Computed values

P63/mmc Ti2AlN(0001) on P63/mmc Al5C3N(0001) / r²SCAN+rVV10 / shortest interfacial contact distance: 2.49 Å / interfacial dipole: 2.06 eV